Calculated properties

Calculations on double perovskite UNiSr2O6 with r²SCAN yield a density of 6.97 g/cm³, an energy above competing phases of 19 meV/atom and a cohesive energy of 6.01 eV/atom.
Calculations on VBe3N3 (No. 187) with PBE yield a density of 3.89 g/cm³, an energy above competing phases of 38 meV/atom and a cohesive energy of 5.68 eV/atom.
Calculations on AcPtSb (P213) with r²SCAN yield a net moment of 0.0 μB per atom.
With PBE, we obtain for W2MnB6 (Cmcm) a calculated band gap of 0.0 eV.
Calculations on HfSrS4 (No. 131) with r2SCAN+rVV10 yield an energy of formation of -1.6 eV per atom.
Calculations on CaO6 (Fddd) with r²SCAN yield an energy of formation of -0.7 eV per atom.
Calculations on WLiCsO4 (No. 82) with HSE06 yield a calculated band gap of 6.3 eV.
With r2SCANh, we obtain for CuCaO2Br (No. 17) a net moment of 0.0 μB per atom.
Calculations on Li4VO2F3 (C2/m) with r2SCAN+U yield a volume of 8 Å³ per atom.
With PBE, we obtain for VMn2F6 (No. 136) a net moment of 0.0 μB per atom.
With PBE, we obtain for RuV3P4 (No. 64) a volume of 13 Å³ per atom.
Calculations on Au2Cs3Br (No. 63) with HSE06 yield a calculated band gap of 1.9 eV.